Calculated properties

crystal  symmetry  system  method  remark  result
TaSiC2  P63mc  -  PBE  -  electronic DOS in a window of about ±0.2 eV centered on the Fermi energy 0.341 states/eV per atom
NiAl3 (nickel trialuminide)  No. 12  (010)-oriented surface, 5.6 Å film  LDA  doubtful: the average over energy may be far from the value at the Fermi level itself, and can even change the other way  electronic DOS in a window of about ±0.2 eV centered on the Fermi energy 0.561 states/eV per atom
HfTiVN3 (hafnium titanium vanadium nitride)  No. 156  (11-20)-oriented surface, 6.1 Å film  r²SCAN+rVV10  doubtful  electronic DOS in a window of about ±0.2 eV centered on the Fermi energy 0.489 states/eV per atom
ThPd intermetallic  No. 62  (001)-oriented surface, 14.5 Å film  r2SCAN  -  electronic DOS in a window of about ±0.2 eV centered on the Fermi energy 0.895 states/eV per atom
B2 MnPd  No. 221  (110)-oriented surface, 8.7 Å film  r2SCAN  not the ground state  electronic DOS in a window of about ±0.2 eV centered on the Fermi energy 0.483 states/eV per atom; spin polarization near the Fermi level -43.35 %; maximum atom-resolved spin moment 4.244 μB
PdAuSn8 intermetallic  No. 21  -  PBEsol  -  electronic DOS in a window of about ±0.2 eV centered on the Fermi energy 0.418 states/eV per atom
V2SeS  No. 59  -  PBEsol  -  electronic DOS in a window of about ±0.2 eV centered on the Fermi energy 0.863 states/eV per atom
HfTa2Si6 (hafnium tantalum silicide)  No. 21  -  PBEsol  -  electronic DOS in a window of about ±0.2 eV centered on the Fermi energy 0.212 states/eV per atom
Li2Sn5 intermetallic  No. 127  (100)-oriented surface, 5.1 Å film  RPBE  -  electronic DOS in a window of about ±0.2 eV centered on the Fermi energy 0.430 states/eV per atom
TiNiGe2 (titanium nickel germanide)  No. 31  (100)-oriented surface, 7.7 Å film  r2SCAN  -  electronic DOS in a window of about ±0.2 eV centered on the Fermi energy 0.563 states/eV per atom
VAuZn2 intermetallic  No. 123  (110)-oriented surface, 7.7 Å film  PW91  -  electronic DOS in a window of about ±0.2 eV centered on the Fermi energy 0.532 states/eV per atom
TiVC2 (titanium vanadium carbide)  No. 123  (110)-oriented surface, 12.6 Å film  PBEsol  -  electronic DOS in a window of about ±0.2 eV centered on the Fermi energy 0.353 states/eV per atom
SrZrTe6 (strontium zirconium telluride)  No. 38  -  PBE+D3(BJ)  -  electronic DOS in a window of about ±0.2 eV centered on the Fermi energy 0.385 states/eV per atom
NbC (niobium carbide)  No. 216  -  PBEsol  -  electronic DOS in a window of about ±0.2 eV centered on the Fermi energy 0.494 states/eV per atom; Fermi velocity averaged over the Fermi surface 5.388 10⁵ m/s
Tl (thallium)  -  (0001) thin film, about 14 Å thick, with Cd for the outermost Tl  PBE  -  electronic DOS in a window of about ±0.2 eV centered on the Fermi energy 0.628 states/eV per atom
PdAl intermetallic  -  (001) thin film, about 7 Å thick, with Hf for the outermost Al  PBEsol  -  electronic DOS in a window of about ±0.2 eV centered on the Fermi energy 0.468 states/eV per atom
NbWSi4 (niobium tungsten silicide)  No. 12  (100)-oriented surface, 8.0 Å film  rev-vdW-DF2  -  electronic DOS in a window of about ±0.2 eV centered on the Fermi energy 0.612 states/eV per atom
VCoCu intermetallic  No. 107  (100)-oriented surface, 4.5 Å film  PBE  -  electronic DOS in a window of about ±0.2 eV centered on the Fermi energy 1.182 states/eV per atom; spin polarization near the Fermi level -17.35 %; maximum atom-resolved spin moment 1.203 μB
BaSrCuO3 (barium strontium copper oxide)  No. 44  -  LDA  -  electronic DOS in a window of about ±0.2 eV centered on the Fermi energy 0.113 states/eV per atom
CaMg intermetallic  No. 166  -  PBE  -  electronic DOS in a window of about ±0.2 eV centered on the Fermi energy 1.034 states/eV per atom; Fermi velocity averaged over the Fermi surface 4.769 10⁵ m/s
Au2AlSn intermetallic  No. 187  (11-20)-oriented surface, 8.2 Å film  PBEsol  -  electronic DOS in a window of about ±0.2 eV centered on the Fermi energy 0.338 states/eV per atom
Co2CuAl intermetallic  No. 15  -  PBEsol  -  electronic DOS in a window of about ±0.2 eV centered on the Fermi energy 1.056 states/eV per atom; spin polarization near the Fermi level -45.82 %; maximum atom-resolved spin moment 1.101 μB
Si3C  Pmn21  -  PW91  -  electronic DOS in a window of about ±0.2 eV centered on the Fermi energy 0.124 states/eV per atom
Mg3Au  P63/mmc  -  PBEsol  -  electronic DOS in a window of about ±0.2 eV centered on the Fermi energy 0.294 states/eV per atom